Calculated properties

Li substituting for Si in Fe3Si in Fm-3m (1 in 8) was studied in DFT-PBEsol, where its a equals 5.531 Å, its average distance from the dopant site to its 8 nearest neighbors equals 2.411 Å and its relative change in mean atomic volume equals 0.193 %. a (100)-oriented GaAl3BAs5 surface in Imm2, No. 44 (5.8 Å thin film) was studied in hybrid DFT (HSE06), where its calculated electronic band gap equals 0.00 eV. A neutral S-site vacancy (next to 2 Mo and 1 W) in WTiMo2S8 in Pmm2, No. 25 (supercell of 24 atoms) was studied in GFN1-xTB (tight binding) (remark: doubtful: it relaxed to a cell whose proportions differ from the given one's by over 8%), where its electronic DOS in a window of about ±0.4 eV centered on the Fermi energy equals 0.466 states/eV per atom. A thin film exposing the (001) face of MoIr2 (~11 Å thick ({0001} of the parent hexagonal lattice), outermost Ir replaced by Co) was studied in DFT-PBEsol, where its mean nearest-neighbour (NN) spacing equals 2.569 Å, its out-of-plane distance between the outermost atoms equals 8.460 Å and its distance from a substituent to the closest unsubstituted atom of the slab equals 2.496 Å. Mg4Hg6Te3S5Se2 in C2, No. 5 was studied in hybrid DFT (HSE06), where its ρ equals 5.914 g/cm³, its mean nearest-neighbour (NN) spacing equals 2.571 Å, its a equals 6.113 Å, its unit-cell parameter b equals 30.14 Å, its c lattice constant equals 6.100 Å and its angle β between the conventional lattice vectors a and c equals 89.99 degrees. O substituting for B in NiB in Cmcm (1 in 12) was studied in HSEsol, where its electronic DOS in a window of about ±0.4 eV centered on the Fermi energy equals 0.215 states/eV per atom. a (110)-oriented Ba2AuCu surface in Fm-3m, No. 225 (11.0 Å thin film) was studied in hybrid DFT (HSE06) (remark: doubtful), where its electronic DOS in a window of about ±0.2 eV centered on the Fermi energy equals 0.796 states/eV per atom. Within TASK, a (111)-oriented Rb2ReI6 surface in Fm-3m, No. 225 (13.0 Å thin film) (remark: not the ground state) is found to have an ionisation energy of 5.87 eV. Within r2SCAN+SOC, a (101)-oriented RhCu5 surface in P4/mmm, No. 123 (10.0 Å thin film) is found to have an E_vac − EF of 4.59 eV. The (101) surface of Zr2BiO2 in I4/mmm (7.1 Å film) was studied in DFT-PBEsol, where its ionisation energy equals 2.52 eV. Within vdW-DF3-opt2, Cu substituting for Rh in ScRh2CoC in P4/mmm (1 in 12) is found to have an electronic DOS in a window of about ±0.4 eV centered on the Fermi energy of 0.452 states/eV per atom. Si substituting for Nb (7-fold site) in Nb5Se4 in I4/m (1 in 15) was studied in DFT (r2SCAN), where its a equals 9.935 Å, its c lattice constant equals 3.478 Å, its average distance from the dopant site to its 7 nearest neighbors equals 2.741 Å and its relative change in mean atomic volume equals 0.657 %. Within vdW-DF-cx, a (110)-oriented ScPd6Ga2 surface in C2/m, No. 12 (7.7 Å thin film) (remark: doubtful: it includes the strain energy of another functional's geometry) is found to have a surface energy γ of 1.71 J m⁻². Within r2SCAN+SOC, a (100)-oriented KTlS surface in P2_1/m, No. 11 (5.6 Å thin film) is found to have an ionisation energy of 3.62 eV. LaYO2 in R-3m, No. 166 was studied in DFT-PBEsol, where its volume equals 20.3 A^3/atom. Within MACE-MPA-0 (machine-learned potential), La4Pd3PtP2As2O4 in Fmm2, No. 42 is found to have a transverse sound velocity vt of the polycrystalline aggregate of 2.088 km/s and a Debye characteristic temperature from elastic data of 265.8 K.